| Crystal | Case | Theory | Remark | Segregation energy from a substitutional site in bulk RhAl (negative if bound) (most stable site) [eV] |
|---|---|---|---|---|
| P substituting for Al at the Σ3 (112)[1-10] symmetric tilt grain boundary in RhAl with the CsCl structure | one segregated atom for every 0.87 nm² of boundary | r²SCAN | not checked against measurements | -0.95 |